DFT results

NiNb₄Zr₄ in I4/mmm, tetragonal by GGA-PBEsol (remark: doubtful: the cell and its end members may not have kept one structure) => ΔH_mix relative to Zr₈Ni (I4/mmm) and Nb₈Ni (I4/mmm) 115.9 meV atom⁻¹